{"formula": "a-InZnO (In:Zn = 1:2)", "case": "Zn atom (with a share of the trapped electrons; neighbours O at 1.98, 2.01 and 2.04 Å; nearest metal In at 2.56 Å; 1.89 Å from the defect) at an O vacancy holding one H (charge -1; as H on metal; the missing O was bonded to 2 In and 2 Zn; nearest metals Zn at 1.9 Å, In at 1.9 Å, Zn at 2.4 Å, In at 2.6 Å and Zn at 3.0 Å)", "xc": "DFT (r2SCAN)", "remark": "such values missed their lab check; a learned potential made the glass; it may ionize in a larger cell; metals trap two of the electrons, and in HSE06 such forms are almost never as stable as charge +1", "⁶⁷Zn quadrupole coupling C_Q (eQV_zz/h) [MHz]": 13.6, "η (EFG)": 0.43}
{"formula": "cubic BN (F-43m) with Se on 1.56% of the N sites (1.3×10²¹ cm⁻³)", "case": "periodic array of neutral dopants, at the undoped r2SCAN lattice, no spin-orbit coupling", "xc": "HSE06 on r2SCAN geometries", "remark": "this method missed its lab check", "calculated Δ(E_C − E_V) of the pristine host with the same density n of jellium-compensated electrons [eV]": -0.063, "optical effective mass of the undoped host with the same number of electrons added in a jellium background [m₀]": 0.400, "unscreened ω_p of the jellium-compensated pristine host at equal electron concentration [eV]": 2.14}
{"formula": "Be-for-Ta substitution in amorphous Ta39Al14N47", "case": "unweighted average over sites", "xc": "RPBE on r2SCAN geometries", "remark": "not checked against measurements; a learned potential made the glass", "substitutional formation energy referenced to bulk Be and bulk Ta [eV]": 0.85}
{"formula": "HZO (HfZrO4)", "sg": "Pc", "case": "(V_O + La_Hf) complex, polar orthorhombic phase, Hf and Zr in alternate (001) planes, charge -2, spin 1/2, on the O site with 2 Hf and 1 Zr at a mean 2.11 Å, about C1 symmetry, nucleus: Zr with 7 O at 2.04 to 2.33 Å, 6.19 Å from the atom with the most spin", "xc": "DD-PBE0 on HSE06 geometries", "remark": "hardly checked against measurements for such a metal; the orbital term is left out, and may be large; the isotropic part lacks core polarization", "axial hyperfine parameter b of ⁹¹Zr (defined by A∥ = a + 2b) [MHz]": -3.30}
{"formula": "a shorted capacitor of wurtzite Al0.67Sc0.33N (0001) between Pt(111) electrodes", "case": "8 cation planes thick, ordered alloy with zigzag chains of the rarer cation, fcc Pt strained to fit the film, abrupt single-domain model, with Ta in place of the metal of the electrode's first plane at its top interface, at the top electrode", "xc": "TASK on r2SCAN+rVV10 geometries", "remark": "the same calculation in r2SCAN+rVV10 missed its lab check; an electrode reconstructed; includes any change in the interface's bonding", "switching-induced shift of the electron injection barrier (P away from minus toward the electrode) [eV]": -1.09}
{"formula": "bare Mo(110)", "case": "surface Mo atom (bonded to 10 Mo, and to Al of the adsorbate; 0.1 Å below the adsorbate-free surface's top heavy atom) beside the adsorbed product of the step AlHMe2 → AlMe2* + H*, coverage 0.89 per nm²", "xc": "PBEsol ΔSCF on r2SCAN+rVV10 geometries", "remark": "its lab check passed, but had no case like this; the product may have lower forms", "Mo 3d5/2 binding energy (referenced to the Fermi level, calibrated to one measured line) [eV]": 227.48, "Mo 3d5/2 chemical shift referenced to the substrate's own Mo 3d5/2 line [eV]": -0.41}
{"formula": "adsorbed atomic H layer on the Cu(100) face", "case": "10.2 H/nm²", "xc": "RPBE on rescaled rev-vdW-DF2 geometries", "remark": "the same calculation in rev-vdW-DF2 missed its lab check on pure metals; metastable, as a structure with another adatom moved lies lower", "average H binding energy per atom relative to gas-phase ½ H2, negative when exothermic [eV]": 0.08}
{"formula": "Ge(111) with one H bonded to every outermost Ge atom", "case": "etch step (*Ge)GeCl3 + Cl(g) → *Ge• + GeCl4(g) (Cl• breaking the last Ge-Ge back bond; once the site has reacted with 2 HCl), surface unit cell of 1.25 nm²", "xc": "HSE06-D3(BJ)//r2SCAN+rVV10", "remark": "not checked against measurements; its electronic state is in doubt", "reaction energy of the product desorption step [eV]": 0.53}
{"formula": "hexagonal cadmium selenide", "case": "Bi_Se", "xc": "r2SCAN+rVV10 with HSE06 band edges", "remark": "such peaks were too low in GaN; this method missed its lab check on levels", "emission maximum assuming radiative hole capture by a center of charge -1 [eV]": 0.81}
{"formula": "aqueous ligand substitution [WO2(C3H2O4)(OH)(H2O)]⁻ + C3H4O4 → [WO2(C3H3O4)2(OH)]⁻ + H2O", "case": "ligand, in any protonation state: malonate", "xc": "r2SCAN-D4/SMD//B3LYP-D4 with 12 explicit outer waters", "remark": "not checked against measurements, and ωB97M-V/SMD's mean absolute error on binding constants is 2.5 log units", "log K_eq at 25 °C": -4.7}
{"formula": "t-hafnium dioxide", "case": "Ca_Hf, optimal growth conditions for doping, Ca at -5.88 eV and Hf at -9.07 eV on a chemical-potential scale where the pure elements are 0", "xc": "r2SCAN with HSE06 band edges", "remark": "not checked against measurements", "defect formation energy ΔH_D,q (q = 0, E_F = E_V) [eV]": 2.77}
{"formula": "a-SiO2 (4.1 OH/nm²)", "case": "band of the Si-O stretch of OH bonded to Si (mixed with the bend of OH bonded to Si; motion of the slab's own bonds; the higher in wavenumber of 2 such; one mode per cell) at the reacting site before the step O-H* + SiMe3(NEt2) → O-SiMe2(NEt2)* + CH4, 1.5 nm² supercell", "xc": "r2SCAN+rVV10", "remark": "one small patch, and a learned potential made the glass", "mean bond length ⟨r⟩ of the stretching bonds [Å]": 1.596, "bond-parallel Cartesian force constant k_∥ between the two bonded atoms [eV/Å²]": 32.1, "weight of the assigned motion in the band [%]": 46}